First-principles data

Compound	Symmetry	Theory	Enthalpy of formation [eV atom⁻¹]	experimental value
alpha-Ta<sub>2</sub>C	P-3m1	r2SCAN	-0.7	formation enthalpy = -51 kcal/mol, or -0.737 eV/atom (298 K)
fluorite CdF<sub>2</sub>	-	r²SCAN0	-2.6	formation enthalpy = -700.4 kJ/mol (C1 (fluorite), 298.15 K)
Hg<sub>7</sub>InS<sub>6</sub>Cl<sub>5</sub>	P-1	rVV10	-0.5	-
Hf<sub>5</sub>Sn<sub>3</sub>	P6<sub>3</sub>/mcm	rVV10	-0.3	-
KCu<sub>4</sub>AsS<sub>4</sub>	P2<sub>1</sub>	rVV10	-0.4	-
cubic BAs	-	LAK	-0.1	-
ThSi2-type BaGe<sub>2</sub>	-	HSE06	-0.5	-
NbIr	P4/mmm	HSEsol	-0.6	-